diamond cubic Si (Fd-3m), Ge on Si's site next to interstitial Co, charge +1, spin 1, about C2v symmetry, nucleus: Si with 4 Si at 2.35 to 2.36 Å, 4.52 Å from the atom with the most spin, mean of 4 alike by DD-PBE0 on HSE06 geometries (remark: the isotropic part lacks core polarization) => ²⁹Si a_iso -3.78 MHz, axial component b of the ²⁹Si hyperfine tensor (A∥ = a + 2b) -0.76 MHz